| Compound | Symmetry | System | Theory | Remark | Result |
|---|---|---|---|---|---|
| cubic Al | Fm-3m | In solute atom at the (111) surface, close-packed B step (triangular riser) of the non-reconstructed (332) vicinal face, 13.1 Å terrace width, In line density 1 per 8.5 Å of step, reference state: In dopant in a topmost-layer Al site midway across the terrace | r2SCAN+rVV10 on rescaled PBEsol geometries | not checked against measurements | site energy of the solute embedded in the step edge in place of one aluminum atom -0.33 eV; site energy for substitution of a top-layer Al atom at the foot of the step 0.39 eV; site energy E_site as an adatom attached to the step edge (bulk reference for the extra host Al atom) -0.27 eV; site energy as a terrace adatom (extra Al atom referenced to the bulk) 0.21 eV |
| cubic BP | F-43m | Na interstitial at the (111) CTB, rotation-type twin boundary, +1 charge state, with respect to its preferred bulk site on the energetically favored side of the polar interface | PBEsol on rescaled r2SCAN geometries (VASP) | not checked against measurements; uncertain by about 0.005 eV from the potential step across the fault | relative energy of the site coordinated by 3 B and 3 P atoms, 0.1 Å from the fault centre towards the anion-terminated face -0.969 eV |
| cubic Cu | Fm-3m | Pb solute atom at the (111) surface, close-packed B step (triangular riser) of the non-reconstructed (332) vicinal face, 11.7 Å terrace width, Pb line density 1 per 7.6 Å of step, reference state: Pb dopant in a topmost-layer Cu site midway across the terrace | RPBE on rescaled PBEsol geometries | not checked against measurements; sensitive to the k-mesh | site energy of the solute embedded in the step edge in place of one copper atom -0.33 eV; site energy for substitution of a top-layer Cu atom at the foot of the step 1.19 eV; site energy E_site as an adatom attached to the step edge (bulk reference for the extra host Cu atom) -0.17 eV; site energy as a terrace adatom (extra Cu atom referenced to the bulk) 0.26 eV |
| cubic SiC | F-43m | Se_Si at the (111) intrinsic stacking fault, charge state 0, relative to its bulk site | r2SCAN (VASP) | not checked against measurements; the charge may not stay on the guest; a lower structure may be missing | E_seg (hexagonal stacking, 0.3 Å from the fault midplane toward the cation face) -0.056 eV; site energy E_site in hexagonal (ABA) stacking at a distance of 2.2 Å from the central plane of the fault in the anion-face direction 0.226 eV; site energy at 2.8 Å from the fault center toward the cation face (cubic stacking) 0.066 eV; relative energy of the site in a cubic-stacked layer 4.7 Å from the fault centre towards the anion-terminated face 0.110 eV; relative energy of the site in a cubic-stacked layer 12.3 Å from the fault centre towards the anion-terminated face 0.009 eV |
| cubic Al-Sc compound Al3Sc | Pm-3m | Nb replacing Al at the coherent twin interface with (111) twin plane, mirror-related twin domains, vs. its bulk position | RPBE on rescaled r2SCAN geometries (VASP) | not checked against measurements; the reference site may not be converged | site energy at 0.0 Å from the fault center with 8 Al and 4 Sc neighbors -0.027 eV; site energy at 2.3 Å from the fault center with 8 Al and 4 Sc neighbors -0.049 eV |
| cubic Ir | Fm-3m | Ag solute atom at the (111) surface, close-packed B step (triangular riser) of the non-reconstructed (332) vicinal face, 12.5 Å terrace width, Ag line density 1 per 8.1 Å of step, reference state: Ag dopant in a topmost-layer Ir site midway across the terrace | RPBE on rescaled PBEsol geometries | not checked against measurements; a single point with large forces left, so relaxing it would change the energy | site energy of the solute embedded in the step edge in place of one iridium atom -0.55 eV; site energy for substitution of a top-layer Ir atom at the foot of the step 0.95 eV; site energy E_site as an adatom attached to the step edge (bulk reference for the extra host Ir atom) -0.63 eV; site energy as a terrace adatom (extra Ir atom referenced to the bulk) -0.33 eV |
| AlN | F-43m | Ti on Al's site at the intrinsic stacking fault on (111), charge +1, relative to its site in the bulk on the polar fault's lower-energy side | PBEsol on rescaled r2SCAN geometries (VASP) | not checked against measurements; uncertain by about 0.02 eV from the potential step across the fault | E_seg (hexagonal stacking, 0.3 Å from the fault midplane toward the cation face) 0.235 eV; site energy E_site in hexagonal (ABA) stacking at a distance of 2.2 Å from the central plane of the fault in the anion-face direction 0.450 eV; site energy at 2.8 Å from the fault center toward the cation face (cubic stacking) 0.026 eV |
| hexagonal cadmium selenide CdSe | P6_3mc | Sc solute atom at an Cd lattice site near the I2 SF on (0001), q = +1, with respect to the same defect in the bulk on the polar fault's low-energy side | PBEsol on rescaled r2SCAN geometries (VASP) | not checked against measurements; uncertain by about 0.01 eV from the potential step across the fault | site energy at 0.4 Å from the fault center toward the cation face (cubic stacking) 0.060 eV; relative energy of the site in a cubic-stacked layer 3.1 Å from the fault centre towards the anion-terminated face 0.026 eV |